Q: What does ωB97X-D3(BJ) give for gaseous Mo(CH3CH(CH3)O)F5?
A: The permanent dipole moment is 5.73 D.

Task: estimate the harmonic transition-state theory on optB88-vdW//rev-vdW-DF2 result for the reaction C2H5* → CH3* + CH2* on Si-terminated Mo5Si3(110) (remark: the same calculation in rev-vdW-DF2 missed its lab check on barriers).
Answer: log10 k_fwd (s⁻¹) at 200 °C -10.2, log10 k_fwd (s⁻¹) at 300 °C -6.2, log10 k_fwd (s⁻¹) at 400 °C -3.4 and base-10 logarithm of the per-site reverse rate constant in s⁻¹ at 300 °C and unit coverages -6.2

Task: estimate the HSE06 hybrid DFT result for substitutional Cd on the In site in freestanding InSe monolayer (remark: not checked against measurements).
Answer: formation energy when neutral (from hcp Cd and solid In) 1.01 eV

Task: estimate the r²SCAN ΔSCF result for an O atom (neighbours Ga at 1.80 Å (which has 4 O), In at 2.14 Å (6 O), In at 2.15 Å (5 O)) in amorphous In-Ga-Zn oxide (In:Ga:Zn = 1:2:1) (defect-free, quenched sample 1) (remark: not checked against measurements; a learned potential made the glass).
Answer: core-electron binding energy shift ΔCEBE of O 1s from the O mean in the defect-free film -0.38 eV

Q: What does r²SCAN+rVV10 give for the reaction Ru(cymene)(chd) → Ru(cymene)* + chd (with one of the surface's OH pulled off it and onto the Ru in the product's settled form; Ru(cymene)(chd) = (1,3-cyclohexadiene)(p-cymene)ruthenium) on model native oxide of Cu: Cu2O(100), bridging OH coverage 5.6 per nm² (lateral cell area: 1.43 nm²)?
A: The d(Ru–O) of the new bond in the product is 1.95 Å.

Q: What does r2SCAN meta-GGA give for a Ga atom (bonded to 4 O; 2.80 Å from the defect) at an O vacancy holding two H (charge +2; as one H on metal and a hydroxyl; the missing O was bonded to 3 Ga; nearest metals Ga at 2.0 Å, Ga at 2.2 Å, Ga at 2.6 Å, Ga at 3.2 Å and Ga at 3.4 Å) in indium gallium oxide (amorphous, 1 In per 5 Ga) (remark: such values missed their lab check; a learned potential made the glass)?
A: The nuclear quadrupole coupling constant C_Q of ⁷¹Ga is 10.1 MHz and the asymmetry ηQ of the quadrupole coupling tensor is 0.69.

Task: estimate the r2SCAN meta-GGA result for near-interface V_N, Si3N4 on the polar faces of GaN (5.3 Å inside the a-Si3N4 layer, measured from interface 2 with the N-face (000-1) of GaN, site bonded to 3 Si atoms) (remark: one site in one model; a metastable level in HSE06; the glass itself may hold the carrier; includes a wider rearrangement of the stack; the defect moves or rebonds away from this site; the same calculation in HSE06 missed its lab check).
Answer: energy of the +2/+1 transition level relative to the valence-band edge of GaN 0.63 eV

Q: What does rev-vdW-DF2//r²SCAN+rVV10 give for the reaction H2O(g) → OH* + H* (dissociative adsorption) at two bonded surface atoms (bare Si and bare Si) on otherwise H-covered Si(110) (1.25 nm² cell) (remark: not checked against measurements)?
A: The adsorption energy of the reactant before it reacts (negative values mean binding) is -0.84 eV and the energy of the product relative to the separated reactants is -2.63 eV.

Q: What does HSE06 hybrid DFT give for the O-site Cl dopant in low-density a-InGaZnO4 (5.24 g/cc) (O site originally coordinated by two Ga at 1.82 and 1.89 Å and one Zn at 2.03 Å) (remark: a learned potential made the glass; not checked against measurements; one site in one model)?
A: The trap depth Ec − Et (+1/−1) is -0.27 eV.

Task: estimate the HSE06-D3(BJ)//r²SCAN+rVV10 with a ωB97M-V cluster correction result for the etch step (*O)3Si(CH3) + HF(g) + H2O(g) → (*O)2SiF(CH3) + *OH + H2O(g) (HF breaking the Si-O back bond, with H2O as the proton's relay) on a-SiO2 with a surface Si-CH3 concentration of 4.1 × 10¹⁴ cm⁻² (surface Si with pre-reaction bonds to O of 1.62, 1.64 and 1.67 Å and to C of 1.85 Å, of which the 1.62 Å one breaks, lateral cell area 1.45 nm²) (remark: not checked against measurements; may include the release of crowding strain; one patch of a glass that a learned potential made; one site of one small amorphous model).
Answer: E(separated products) − E(separated reactants) -0.11 eV and reaction energy from separated reactants to adsorbed products -0.60 eV

Task: estimate the optB88-vdW//r²SCAN+rVV10 result for the reaction Hf(NEtMe)4 → Hf(NEtMe)3* + NEtMe* (Hf(NEtMe)4 = tetrakis(ethylmethylamido)hafnium) at a full inhibitor layer of butylphosphonic acid (bound by BuPO3H2 → PC4H10O3* + ½ H2; 5.4 per nm²) on clean Cu(111) surface (lateral cell area: 1.48 nm²) (remark: not checked against measurements; a surface atom is drawn up, over an unknown barrier; from a constrained structure, not a true saddle; its electronic state is in doubt).
Answer: transition-state energy relative to the separated reactants 2.71 eV, activation energy Ea referenced to the adsorbed state 3.53 eV and ΔETS, inhibited minus uninhibited surface, each at its best site 3.81 eV

Task: estimate the optB88-vdW//r²SCAN+rVV10 result for MoO2Cl2 adsorbed on a full inhibitor layer of butylamine (bound by BuNH2 → C4H10N* + ½ H2; 5.9 per nm²), less one molecule per cell, on clean Mo(110) surface (lateral cell area: 1.54 nm²) (remark: not checked against measurements; it binds more strongly between the inhibitors; the adsorbed precursor is ionized, so this holds only at about one per cell).
Answer: E_ads of the molecule (negative = bound) -1.03 eV

Q: What does RPBE give for pseudomorphic Ir/Nb(100) (remark: the same calculation in r2SCAN+rVV10 missed its lab check on wetting)?
A: The formation energy per atom of monolayer 1 relative to the unstrained bulk metal (negative = wetting) is -1.09 eV, the formation energy per atom of monolayer 2 relative to the unstrained bulk metal is 0.92 eV, the formation energy per atom of monolayer 3 relative to the unstrained bulk metal is 0.41 eV, the γ(1 ML/substrate) − γ(bare substrate), with μ_metal = E_bulk is -1.58 J/m2, the energy released per atom on forming the first monolayer from free gas-phase atoms (positive if exothermic) is 7.62 eV and the burial energy per atom of the first monolayer, below the substrate's top layer is 0.38 eV.

Q: What does LC-ωPBE-D3(BJ)/SMD//B3LYP-D4 give for Si-Si scission by F⁻(aq) (Si model cluster: SiH(SiH3)(OH)-SiH3) (3 additional explicit water molecules, 1 M etchant, associative mechanism) (remark: this method missed its lab check; rough, as its top isn't a saddle)?
A: The Gibbs free energy barrier at 25 °C (largest rise from the reactants or any preceding minimum) is 80.7 kJ/mol and the log₁₀(k_TST/s⁻¹) per bond (25 °C, [etchant] = 1 M) is -1.3.

Q: What does r2SCAN meta-GGA give for a Ga atom (bonded to 4 O; to 5 O without the defect; 3.41 Å from the defect) at interstitial H (charge +1; as a hydroxyl; nearest metals In at 2.7 Å, In at 2.7 Å, In at 2.8 Å, In at 3.2 Å and Ga at 3.4 Å) in amorphous mixed oxide of indium, gallium and zinc in the atomic proportions 2:1:1 (remark: such values missed their lab check; a learned potential made the glass)?
A: The nuclear quadrupole coupling constant C_Q of ⁷¹Ga is 11.6 MHz and the asymmetry ηQ of the quadrupole coupling tensor is 0.65.

Q: What does scalar-relativistic CCSD(T) give for an isolated system of one neutral helium atom and one neutral magnesium atom (spin-polarized (unrestricted), lowest state found) (remark: unlike r2SCAN's)?
A: The net number of unpaired spins at a separation of 0.1 Å is 0.00, the net number of unpaired spins at a separation of 0.125 Å is 0.00, the net number of unpaired spins at a separation of 0.15 Å is 0.00, the net number of unpaired spins at a separation of 0.2 Å is 0.00, the net number of unpaired spins at a separation of 0.4 Å is 0.00 and the net number of unpaired spins at a separation of 0.45 Å is 0.00.

Task: estimate the transition-state theory on r²SCAN+rVV10 result for the reaction Hf(NMe2)4 → C8H23HfN4* + H* (by C-H scission; Hf(NMe2)4 = tetrakis(dimethylamido)hafnium) at a full inhibitor layer of trimethoxy(propyl)silane (bound by Si(nPr)(OMe)3 → SiC5H13O2* + CH3O*; 1.3 per nm²) on pristine C54-TiSi2(001) (A = 1.57 nm², P = 10 Pa) (remark: not checked against measurements; an unconfirmed saddle; the slab has a lower form; with estimated vibrations).
Answer: Arrhenius activation energy of the reaction from the adsorbed state at 250 °C 0.85 eV, log10 of the prefactor of the reaction from the adsorbed state in s⁻¹ at 250 °C 8.1, log10 of the first-order rate constant for reaction of the adsorbed species, in s⁻¹, at 250 °C -0.1, log10 of the back-reaction rate constant in s⁻¹ at 250 °C 10.6 and base-10 logarithm of the reactive sticking coefficient, 250 °C -12.7

Q: What does PBEsol on HSE06 geometries give for the (F_O + v_O) complex in ordered Hf0.5Zr0.5O2 (space group Pc) (polar orthorhombic phase, Hf and Zr in alternate (001) planes, charge 0, spin 1/2, on the O site with 2 Hf and 1 Zr at a mean 2.11 Å and the O site with 2 Hf and 2 Zr at a mean 2.19 Å, about C1 symmetry, nucleus: O with 2 Hf at 2.03 to 2.17 Å and 1 Zr at 2.09 Å, 3.58 Å from the atom with the most spin)?
A: The a_iso(¹⁷O) is -14.5 MHz, the A_dip(¹⁷O) (A∥ = A_iso + 2A_dip) is -3.16 MHz, the eQV_zz/h at the ¹⁷O nucleus is 1.51 MHz and the atomic spin population (Voronoi partitioning) is 0.049 electrons.

Q: What does rev-vdW-DF2 give for dissociation of adsorbed MoF2 into MoF* and F* on Si-terminated Mo3Si(110) (remark: this method puts whole depositions too far uphill)?
A: The reaction energy with each species adsorbed separately is -0.50 eV.

Task: estimate the B2GP-PLYP-D3(BJ)//ωB97X-D3(BJ) result for the gas-phase dissociative ionization e⁻ + GeMe3(OiPr) → GeMe2(OiPr)⁺ + CH3 + 2 e⁻ (remark: not checked against measurements).
Answer: 0 K thermochemical limit for the reaction 9.48 eV

Task: estimate the harmonic transition-state theory on rev-vdW-DF2 result for the surface reaction SiIN(C(CH3)(NCH(CH3)2))(CH(CH3)2)(ads) → iPr-AMD(ads) + SiI(ads) on δ-Ni2Si(100) with Ni termination (lattice parameters b < a < c) (iPr-amd: N,N'-diisopropylacetamidinate) (remark: this method missed its lab check on barriers; the surface itself rearranges; the barrier may be too low, as DFT didn't follow the whole path).
Answer: log10 k_fwd (s⁻¹) at 200 °C 3.9, log10 k_fwd (s⁻¹) at 300 °C 5.4 and log10 k_fwd (s⁻¹) at 400 °C 6.4

Task: estimate the r2SCAN meta-GGA result for the point defect Si_i in scandium monosilicide (ScSi) (space group Cmcm) (remark: not checked against measurements; a lower path may exist).
Answer: migration volume along b 11.7 Å^3, harmonic transition state theory (hTST) attempt frequency for jumps along b 4.6 THz and absolute value of the imaginary vibrational frequency of the transition state for the hop along b 2.8 THz

Q: What does PBE0-D3(BJ) on r²SCAN+rVV10 geometries give for the reaction Si-H + H2 → Si-H + H2 of one molecule with one Si-H bond in a-Si:H with 10 at.% H (H12Si108 model) (at one 1.49 Å bond picked as typical, with the attacked Si bonded to 1 H and 3 Si, and the leaving H to 1 Si) (remark: barely checked against measurements; a learned potential made the glass; other bonds change too; probably about 0.2 eV too low, to judge by coupled cluster on molecules)?
A: The transition-state energy above the molecule's lowest state beside the bond is 2.39 eV.

Task: estimate the RPBE on r²SCAN geometries result for amorphous Ru50Zr50 with one Ru atom replaced by Ir (averaged over sites) (remark: not checked against measurements; a learned potential made the glass; sites were chosen for an easy hop of the host's atom).
Answer: binding energy of the solute–V_Ru pair at neighbouring sites (positive = bound) 0.03 eV and migration barrier into a neighboring Ru vacancy 1.05 eV

Q: What does a collision-limit estimate on ωB97M-V//PBE0-D3(BJ) give for the gas-phase reaction Ti(SiMe3)4 → Ti(SiMe3)3 + SiMe3 (remark: not checked against measurements)?
A: The log10 of an upper bound on the high-pressure rate constant in s⁻¹ at 200 °C is -1.1, the log10 of an upper bound on the high-pressure rate constant in s⁻¹ at 300 °C is 2.6 and the log10 of an upper bound on the high-pressure rate constant in s⁻¹ at 400 °C is 5.2.

Task: estimate the PBEsol on rescaled r²SCAN geometries result for an unsupported nanowire of diameter 0.98 nm with its axis along [110], made of ruthenium aluminide (RuAl) (space group Pm-3m) (wire stoichiometry Al12Ru12, 24 atoms in the 1D unit cell, temperature 300 K, axial current flow) (remark: not checked against measurements).
Answer: ballistic electrical conductance for a chemical potential shift of -0.2 eV 8.93 G₀, ballistic electrical conductance for a chemical potential shift of -0.1 eV 7.98 G₀, ballistic electrical conductance for a chemical potential shift of +0.1 eV 7.60 G₀ and ballistic electrical conductance for a chemical potential shift of +0.2 eV 8.13 G₀

Q: What does HSE06 hybrid DFT give for the point defect v_B in zinc-blende boron nitride (most favourable atomic arrangement for each defect charge) (remark: not checked against measurements)?
A: The formation energy change ΔE_form of the defect in charge state 0 for a -1.5% hydrostatic change in cell volume is 46 meV, the formation energy change ΔE_form of the defect in charge state 0 for a +1.5% hydrostatic change in cell volume is -56 meV, the formation energy shift for q = 0 under -2% in-plane biaxial strain on (001), energetically preferred orientation is 49 meV, the formation energy shift for q = 0 under +2% in-plane biaxial strain on (001), energetically preferred orientation is -158 meV, the change in defect formation energy at -1% strain under uniaxial stress along [110] for charge state 0, most favorable orientation is 19 meV and the change in defect formation energy at +1% strain under uniaxial stress along [110] for charge state 0, most favorable orientation is -34 meV.

Q: What does HSE06-D3(BJ)//r²SCAN+rVV10 give for the etch step (*Ge)(*GeH)2GeH + MeOH(g) → (*Ge)(*GeH)2Ge(OCH3) + H2(g) (MeOH replacing H) on H-terminated Ge(110) (one H per surface Ge atom) (periodic slab with a lateral area of 1.36 nm²) (remark: its k-points omit Γ, so the gap may be too wide)?
A: The calculated thin-slab bandgap (before the etch step, surface states included) is 2.47 eV, the highest occupied level of the slab relative to the vacuum level before reaction is -5.15 eV, the vacuum-aligned LUMO level of the starting slab is -2.68 eV, the calculated Eg of the thin slab at the TS, surface states included is 2.38 eV, the calculated gap between the highest occupied and lowest unoccupied levels of the thin slab, surface states included, after the step and loss of any gaseous product is 2.48 eV and the highest occupied eigenvalue of the reacted slab, referenced to the vacuum level, with no gas-phase products present is -5.02 eV.

Q: What does CCSD(T)//ωB97X-D3(BJ) give for gaseous TiCl3I (name: trichloroiodotitanium)?
A: The ionisation energy (vertical) is 10.09 eV.

Q: What does LAK give for LaIrGe (space group I41md) (r2SCAN-relaxed structure)?
A: The specific Sharvin conductance, (001) plane is 0.168 ×10¹⁵ S/m², the specific Sharvin conductance, (100) plane is 0.219 ×10¹⁵ S/m², the specific Sharvin conductance, (110) plane is 0.217 ×10¹⁵ S/m², the specific Sharvin conductance, (101) plane is 0.222 ×10¹⁵ S/m² and the specific Sharvin conductance, (111) plane is 0.220 ×10¹⁵ S/m².

Q: What does harmonic transition-state theory on optB88-vdW//rev-vdW-DF2 give for breakdown of P2 already adsorbed on mixed aluminum/iridium-terminated IrAl(110) into 2 adsorbed phosphorus atoms (remark: the same calculation in rev-vdW-DF2 missed its lab check on barriers; an adsorbate's atoms are at most weakly bonded to each other; no saddle, and the path may rise further)?
A: The log10 k_fwd (s⁻¹) at 200 °C is 12.1, the log10 k_fwd (s⁻¹) at 300 °C is 12.2 and the log10 k_fwd (s⁻¹) at 400 °C is 12.3.

Task: estimate the r²SCAN ΔSCF result for the point defect S_O in monoclinic zirconia (space group P21/c) (charge +2, on the O site with 3 Zr at 2.05 to 2.16 Å, atom: Zr with 6 O at 2.04 to 2.28 Å and 1 S at 2.52 Å, 2.3 Å from the defect) (remark: such values missed their lab check, which had only other elements).
Answer: EB(Zr 3d) − EB(Zr 3d, perfect crystal) 0.23 eV, initial-state Zr 3d binding-energy shift with respect to the pristine crystal 0.42 eV and final-state contribution to the Zr 3d core-level shift relative to the perfect crystal -0.19 eV